HSE06+D3(BJ)//r²SCAN+rVV10 gives a single Cu adatom on monolayer MoS2 under 1.5% of biaxial tension (remark: the same calculation in r2SCAN+rVV10 missed its lab check on metal adatoms) an Ead, free-atom reference (negative for exothermic adsorption) of -1.625 eV.
r²SCAN+rVV10 predicts that a lone Ru adatom on the Zn-alloyed W(110) surface, with Zn in 25% of top-layer sites (remark: this method missed its lab check on metal adatoms; the added element's arrangement is assumed) has an Ead, free-atom reference (negative for exothermic adsorption) of -6.503 eV.
PBEsol predicts that a single Cu adatom on a pseudomorphic Pd monolayer on Cu(111) (remark: the same calculation in r2SCAN+rVV10 missed its lab check on metal adatoms; the adatom is metastable, as it's lower once it enters or rearranges the surface; the adatom is partly embedded, or the surface buckles under it; the added element's arrangement is assumed) has an Ead, free-atom reference (negative for exothermic adsorption) of -2.986 eV.
PBEsol gives an isolated Mo atom adsorbed on Ir(111) covered by two pseudomorphic Pt overlayers (remark: the same calculation in r2SCAN+rVV10 missed its lab check on metal adatoms; functionals disagree on its spin; the added element's arrangement is assumed) an Ead, free-atom reference (negative for exothermic adsorption) of -4.581 eV.
r²SCAN+rVV10 gives a lone Cu adatom on the Al-alloyed Ru(0001) surface, with Al in 25% of top-layer sites (remark: this method missed its lab check on metal adatoms; the slab's magnetism may be an artefact; the added element's arrangement is assumed) an Ead, free-atom reference (negative for exothermic adsorption) of -3.552 eV.
HSE06+D3(BJ)//r²SCAN+rVV10 predicts that a single Ru adatom on diamond(111), with one H on each top C atom (remark: the same calculation in r2SCAN+rVV10 missed its lab check on metal adatoms; it has partly or wholly broken a bond of the surface) has an Ead, free-atom reference (negative for exothermic adsorption) of -0.846 eV.
r²SCAN+rVV10 gives an isolated F adatom on clean Ta-terminated θ-TaN(0001) (remark: not checked against measurements; the program warned about an electronic state; the slab's magnetism may be an artefact) an Ead, free-atom reference (negative for exothermic adsorption) of -6.107 eV.
PBEsol gives an individual Mn atom on an uncovered AlN(101̄0) substrate (remark: the same calculation in r2SCAN+rVV10 missed its lab check on metal adatoms) an Ead, free-atom reference (negative for exothermic adsorption) of -2.392 eV.